Simulation summary

## reaction Ni(tmeda)Cl2* → NiCl2* + tmeda* on Al/Ni-terminated NiAl(110), tmeda: tetramethylethylenediamine
r2SCAN+rVV10//rev-vdW-DF2 results
remark: this method puts whole depositions too far uphill; may be bound too weakly, as this method favours another spin
ΔE of reaction with adsorbates at infinite separation: -0.40 eV

## interstitial O in amorphous In-Zn oxide (In:Zn = 5:1), at a site where it rests at charge 0 as a peroxide ion, with O bonded to In at 2.24 Å, In at 2.26 Å, In at 2.48 Å, and O bonded to Zn at 1.99 Å, In at 2.16 Å, In at 2.47 Å
HISS results
remark: a learned potential made the glass; not checked against measurements, and a related check on crystals missed; a single hole may be bound too weakly; one site in one model; a lower form of another sort isn't counted
(0/−) thermodynamic transition level below the conduction band edge: 0.19 eV
(−/2−) thermodynamic transition level below the conduction band edge: 1.67 eV
acceptor ionization energy (0/−): 2.63 eV
(−/2−) thermodynamic transition level above the valence band edge: 1.15 eV

## non-crystalline Al2SiO5, one triplet O2 molecule, at one cell's lowest site, centred 2.38 Å from the nearest atom of the undisturbed glass, closest contact O to Al 2.54 Å
rev-vdW-DF2 on r2SCAN+rVV10 geometries results
remark: not checked against measurements; a learned potential made the glass; bonds of the glass change; the search can miss sites where the gas takes an electron or reacts; counted from a lower form of the glass
incorporation energy E_inc (free-gas reference, negative means bound): 0.39 eV

## magnesium monoxide, B-H pair (B_Mg–H_i), charge 0, C3v symmetry, atom: the defect's B, with 1 H, 3 O and 3 Mg as neighbours
r²SCAN results
largest principal self-force constant with all other atoms frozen: 50.7 eV/Å²
middle eigenvalue of the on-site force-constant matrix with all other atoms held fixed: 17.5 eV/Å²
lowest eigenvalue of the single-atom Hessian (all other atoms frozen): 17.4 eV/Å²

## (0001)-oriented α-Al2O3 with its surface hydroxylated to 15.3 bridging OH per nm², surface Al atom (bonded to 5 O; 1.4 Å below the adsorbate-free surface's top heavy atom) beside the adsorbed product of the step O-MoF5* + H2O → O-MoF4(OH)* + HF (earlier: MoF6 binds at O-H and loses F as HF), coverage 0.73 per nm²
r2SCAN ΔSCF on r2SCAN+rVV10 geometries results
remark: its lab check passed, but had no case like this; the product may have lower forms
Al 2p3/2 relative binding energy (substrate line set to zero): 0.53 eV
initial-state contribution to the Al 2p3/2 core-level shift relative to the substrate peak: 0.36 eV
Al 2p3/2 core-level shift from the substrate line (final-state part only): 0.17 eV

## clean TiN(100), F atom (bonded to Ti of the surface; one of 3 alike) of reacted ClF3 (split into Cl (on Ti) and 3 × F (on Ti)), coverage 0.86 per nm²
RPBE ΔSCF on r2SCAN+rVV10 geometries results
remark: its lab check passed, but had no case like this; other products may be lower
binding energy Eb of the fluorine 1s level with respect to the Fermi energy after calibration to one experimental line: 683.87 eV

## rutile TiO2 codoped with 1 B_Ti and 1 F_O per 8 f.u., lowest arrangement found, stress-free, space group P1
GGA-PBEsol results
remark: not checked against measurements
theoretical bandgap energy: 2.23 eV

## dissociation of adsorbed MoF6 into adsorbed MoF5 and F on CH3-precovered Mo(110) (5.3 CH3 per nm²), 1.12 nm² cell
harmonic transition-state theory on r2SCAN+rVV10//rev-vdW-DF2 results
remark: the same calculation in rev-vdW-DF2 missed its lab check on clean surfaces' barriers; the barrier may be too high, as the path starts above the reactants' lowest state; may be too fast, as any rise to the separated fragments isn't counted
log10 k_fwd (s⁻¹) at 200 °C: 9.7
log10 k_fwd (s⁻¹) at 300 °C: 10.3
log10 k_fwd (s⁻¹) at 400 °C: 10.7
log10(sr) at 300 °C, with sr the reactive sticking coefficient without blocking by the layer: 0.0

## reaction CH3NH* → CH3N* + H* on Si-terminated ZrSi2(021) (axes c < a < b)
harmonic transition-state theory on rev-vdW-DF2 results
remark: this method missed its lab check on barriers
log10 k_fwd (s⁻¹) at 200 °C: 1.7
log10 k_fwd (s⁻¹) at 300 °C: 3.7
log10 k_fwd (s⁻¹) at 400 °C: 5.1
log10 of the reverse rate coefficient in s⁻¹ per surface site at 300 °C, for unit coverages of the reacting species: 1.5

## the transition state of the gas-phase protolysis IrF6 + CH3CH(CH3)OH → Ir(CH3CH(CH3)O)F5 + HF, quartet path
ωB97X-D3(BJ) results
bond-forming H···F distance: 0.94 angstrom
Mayer bond order (MBO) of the H–F bond being formed: 0.90

## Cd single atom on pristine 1H-phase MoTe2 monolayer, free-standing
HSE06+rVV10 on r2SCAN+rVV10 geometries results
remark: the same calculation in r2SCAN+rVV10 missed its lab check
E_ads at the most favorable site, referenced to the isolated atom, positive for binding: 0.28 eV
transition-state energy for penetration relative to the free atom: 2.78 eV

## gas-phase dissociative electron attachment e⁻ + SiHMe3 → SiMe3⁻ + H
CCSD(T)//ωB97X-D3(BJ) results
remark: not checked against measurements
thermodynamic energy threshold E_thr at 0 K: 3.09 eV

## boron-doped wurtzite AlN (16.7% of cation sites), (0001) film at -1% biaxial strain, one quasi-random Al40B8N48 cell
GGA-PBEsol results
remark: not checked against measurements
clamped static relative permittivity perpendicular to the c axis: 8.71
κ33 (static, fixed strain): 10.46

## alpha-quartz silicon(IV) oxide, B-vacancy pair (B_Si–V_O), charge 0, C1 symmetry, local vibrational mode: the highest of 4, mainly a stretch of O-B
r²SCAN results
kinetic energy distribution (KED) fraction for the B atom in the defect: 0.53
mode kinetic energy fraction on O at 1.36 Å from the defect's B: 0.31
proportion of the vibrational mode's kinetic energy carried by an O neighbour 1.37 Å away from the B of the defect (greater share of 2 such neighbours): 0.04
kinetic energy distribution (KED) fraction for the more weakly contributing of 2 O atoms located 1.37 Å from the defect B: 0.02
tilt of the defect B atom's oscillation direction away from the c-axis: 44 degrees

## amorphous mixed oxide of indium, gallium and zinc in the atomic proportions 2:1:2, O atom (bonded to 3 In; 3.98 Å from the defect) at an O vacancy (charge 0; the missing O was bonded to 3 In and 1 Ga; nearest metals Ga at 1.8 Å, In at 2.0 Å, In at 2.4 Å, In at 2.5 Å and Ga at 3.5 Å)
HSE06 on r2SCAN geometries results
remark: such values missed their lab check; a learned potential made the glass
¹⁷O NMR quadrupolar coupling parameter C_Q: 6.36 MHz

## amorphous mixed oxide of indium, gallium and zinc in the atomic proportions 4:2:3, Ga atom (bonded to 4 O; 3.34 Å from the defect) at an O vacancy holding two H (charge +2; as one H on metal and a hydroxyl; the missing O was bonded to 4 In; nearest metals In at 2.1 Å, In at 2.3 Å, In at 2.6 Å, In at 2.6 Å and In at 3.3 Å)
r²SCAN results
remark: such values missed their lab check; a learned potential made the glass
⁷¹Ga quadrupole coupling constant (C_Q): 20.3 MHz
EFG asymmetry parameter η: 0.74